Computed values

Formula  Case  Method  Remark  Result
hydroxylated monoclinic HfO2(-111), with 2.3 terminal OH and 2.3 bridging OH per nm²  surface Hf atom (bonded to 7 O, and to Cl of the adsorbate; 1.8 Å below the adsorbate-free surface's top heavy atom) beside intact adsorbed ZrCl4, coverage 0.76 per nm²  r²SCAN ΔSCF on r²SCAN+rVV10 geometries  its lab check passed, but had no case like this; at best metastable, as a reacted form is lower; a bond of the surface opens; less sure for a transition metal in a compound  Hf 4f7/2 binding energy shift relative to the substrate peak 0.13 eV; initial-state part of BE(Hf 4f7/2) − BE(substrate Hf 4f7/2) 0.04 eV; final-state contribution to the Hf 4f7/2 core-level shift relative to the substrate peak 0.09 eV
the gas-phase dissociative electron attachment e⁻ + TaCl2(NMe2) → TaCl2⁻ + NMe2  -  B2GP-PLYP-D3(BJ)//ωB97X-D3(BJ)  not checked against measurements; a ground state's spin is unsure  0 K thermochemical limit for the reaction 2.61 eV